Computed values

| Crystal | Symmetry | System | Method | Remark | Result | experimental value |
|---|---|---|---|---|---|---|
| ScTi4Mn2 | I4/mmm | (101) surface | PBEsol | - | surface energy 1.93 J/m2 | - |
| germanium dibromide | No. 227 | - | r²SCAN | - | bulk modulus 16 GPa | - |
| SrLa₂MnAl₂O₉ | No. 129 | - | HSE06 | - | calculated least direct gap 3.64 eV; density 6.32 g/cm³; energy above competing phases 0 meV/atom | - |
| Al₂V₃S₆ | No. 163 | - | r²SCAN | - | shear modulus 55 GPa; Young's modulus 138 GPa | - |
| Cs₃TmSb₂ | No. 72 | - | r²SCAN | - | formation energy -0.82 eV/atom | - |
| magnesium metasilicate | No. 70 | - | r²SCAN | - | bulk modulus 175 GPa | MgSiO3 (akimotoite): bulk modulus 212 GPa (adiabatic) |
| ScTiMn3Ge | P63mc | j: 1.0, double counting: fixed, bands: pbesol, kelvin: 600 | PBEsol+DMFT at 600 K with J = 1 eV and a fixed double counting, paramagnetic | - | paramagnet's gap by DMFT 0.0 eV; mass enhancement by DMFT 2.70; electronic heat capacity coefficient γ by DMFT, per formula unit 31.8 mJ/(mol K²); paramagnet's largest lasting local moment along one axis by DMFT 1.34 μB; largest instantaneous local moment along one axis by DMFT 2.52 μB | - |
| Fe₂SnGe | No. 166 | - | r²SCAN | the magnetic order is undecided | largest atomic moment 2.55 μB; magnetisation 0.00 T; size of the spin polarisation at Fermi level 0.00 %; lead of parallel spins over the best other order -1 meV per magnetic atom | - |